Simulation summary

Formula	Space group	System	Method	Density of states within about 0.4 eV of the Fermi energy [states/eV per atom]
Ti$_{4}$GaGe$_{7}$	C2	neutral gallium monovacancy, 48-atom cell	r2SCAN meta-GGA	0.344
Ti$_{5}$Ge$_{3}$N	P6$_{3}$/mcm	-	GGA-PBEsol	0.579
La$_{3}$Se$_{2}$S	P$\bar{3}$m1	oxygen-on-sulfur substitution, 1 in 4	GGA-PBEsol	0.568
TiNbGaC	P$\bar{6}$m2	tantalum-on-niobium substitution, 1 in 8	HSE06 hybrid DFT	0.237